Computed values

Boltzmann equation in r2SCAN predicts that LuBeCrO$_{4}$ [Pnma, orthorhombic] has an off-diagonal fraction κ$_{OD}$/κ$_{L}$ at room temperature (BTE, r2SCAN) of 4.99 % and a mean relative phonon linewidth at room temperature (BTE, r2SCAN) of 1.87 %. r2SCAN+rVV10 predicts that Ag$_{3}$AuGa$_{4}$Te$_{8}$ [P1, triclinic] (temperature: 300) has a maximum directional lattice thermal conductivity at room temperature from the Boltzmann transport equation with r2SCAN of 0.47 W/mK, an isotopically pure average lattice thermal conductivity at room temperature (r2SCAN, BTE) of 0.44 W/mK, a τ$_{4ph}$⁻¹/τ$_{tot}$⁻¹ for heat-carrying modes (r2SCAN-BTE, T = 300 K) of 27.4 %, a phonon MFP at 50% of cumulative κ$_{L}$ at room temperature from the Boltzmann transport equation with r2SCAN of 5.2 nm, a r2SCAN-BTE κ$_{l}$ ∥ a at room temperature of 0.45 W/mK and a b-axis lattice thermal conductivity at room temperature from the Boltzmann transport equation with r2SCAN of 0.39 W/mK. r2SCAN gives the (210) surface of Ba2ZnAs2 [Ibam] a γ$_{surf}$ of 0.51 J/m². r2SCAN gives Cs3Cu2NbTe4I2 [I-42m] a B$_{0}$ of 10 GPa.